Calculated properties

With HISS, we obtain for the (100) surface of AgCd2AlSe4 (I-42m) (9.0 Å film) a calculated smallest direct gap of 2.486 eV.
Calculations on the neutral Cu_i defect in RuCu3Al6 (P3m1, trigonal) (40-atom supercell, referenced to the pure elements) with PET-OMAD-S (machine-learned potential) yield a defect formation energy of -0.38 eV.